Computed values

| formula | case | functional | remark | result |
|---|---|---|---|---|
| amorphous oxide with a metal composition of In:Ga:Zn = 1:1:2 | O atom (bonded to 2 Ga and 1 Zn; 2.49 Å from the defect) at an O vacancy with one H 3.1 Å away (charge -1; as H on metal; the missing O was bonded to 2 Ga and 1 Zn; the metals nearest to the vacant site are In at 1.8 Å, Zn at 2.1 Å, Ga at 2.7 Å, In at 3.0 Å and Ga at 3.1 Å) | r²SCAN | such values missed their lab check; a learned potential made the glass; it may ionize in a larger cell; metals trap two of the electrons, and in HSE06 such forms are almost never as stable as charge +1 | ¹⁷O quadrupolar coupling constant C_Q 6.03 MHz; electric-field-gradient (EFG) asymmetry η 0.84 |
| amorphous In-Ga-Zn oxide (In:Ga:Zn = 3:1:2) | O atom (bonded to 3 In and 1 Zn; to 4 In without the defect; 3.84 Å from the defect) at two interstitial H from a split H2 (charge 0; as one H on metal and a hydroxyl; the metals nearest to either H are Zn at 1.6 Å, Zn at 1.9 Å, Ga at 2.3 Å, Zn at 2.5 Å and In at 2.7 Å) | r²SCAN | such values missed their lab check; a learned potential made the glass; includes a lasting rearrangement of the glass | ¹⁷O quadrupolar coupling constant C_Q 2.39 MHz; electric-field-gradient (EFG) asymmetry η 0.09 |
| amorphous oxide with a metal composition of In:Ga:Zn = 1:1:4 | O atom (bonded to 1 Ga and 2 Zn; 1.71 Å from the defect) at an O vacancy holding two H (charge +2; as one H on metal and a hydroxyl; the missing O was bonded to 2 In and 2 Zn; nearest metals In at 1.9 Å, Zn at 2.1 Å, Zn at 2.2 Å, Ga at 3.1 Å and In at 3.2 Å) | HSE06 on r2SCAN geometries | such values missed their lab check; a learned potential made the glass | ¹⁷O quadrupolar coupling constant C_Q 4.91 MHz |
| amorphous oxide with a metal composition of In:Ga:Zn = 1:4:1 | O atom (bonded to 1 In, 2 Ga and 1 Zn; to 1 In, 1 Ga and 1 Zn without the defect; 2.41 Å from the defect) at interstitial H (charge -1; as H on metal; nearest metals Zn at 1.7 Å, Zn at 1.7 Å, Ga at 2.6 Å, Ga at 3.1 Å and In at 3.3 Å) | LAK on r2SCAN geometries | such values missed their lab check; a learned potential made the glass; usually not the lowest form at this charge | ¹⁷O quadrupolar coupling constant C_Q 4.57 MHz |